Computed values

When the (001) surface of BaMnGe (space group P4/nmm) (ending in Ba over Ge) is calculated with r²SCAN, the Δz of surface Ba (positive away from the slab center) is 0.04 Å.